Calculated properties

According to HSE06 hybrid DFT, the (001) surface of HfPdSi in Pnma (7.5 Å film) has a calculated band gap of 0.00 eV.
At the HSE12s level, W2Zr2C3(11-20) surface in R-3m, No. 166 (t_film = 6.3 Å) shows a calculated band gap of 0.00 eV.
According to HISS, MnSc6As2(10-10) surface in P-62m, No. 189 (t_film = 12.5 Å) has a calculated band gap of 0.00 eV.
According to MS-B86bl, ordered W0.8Mo0.2 in I4/m, No. 87 has a calculated band gap of 0.00 eV.
At the HSE06 hybrid DFT level, CoAgCs2I4Cl2 in C2/m, No. 12 shows a calculated band gap of 1.48 eV.
At the optPBE-vdW level, Hg2AgCu3Si2S8 in P1, No. 1 shows a calculated band gap of 0.52 eV.
At the HISS level, a two-dimensional crystal of ordered Hf0.5Zr0.5STe in Cm, No. 8 (1-layer-thick film) shows a calculated band gap of 0.70 eV.
At the HISS level, Pt4Fe(110) surface in I4/m, No. 87 (t_film = 13.0 Å) shows a calculated band gap of 0.00 eV.
At the r2SCAN meta-GGA level, AgIrLa2(11-20) surface in R-3m, No. 166 (t_film = 6.3 Å) shows a calculated band gap of 0.00 eV.
According to TASK, α-lead chloride(001) surface (t_film = 19.9 Å) has a calculated band gap of 4.44 eV. As measured, bulk PbCl2 (orthorhombic, Pnma) has a band gap of 4.88 eV (298 K).
According to HISS, a (11-20)-oriented slab of CuSrAs (around 8 Å in thickness, indices relative to the ordered structure's axes) has a calculated band gap of 1.08 eV.
According to HISS, a sheet of HfZrSe3Te in C2/m (3 layers) has a calculated band gap of 0.76 eV.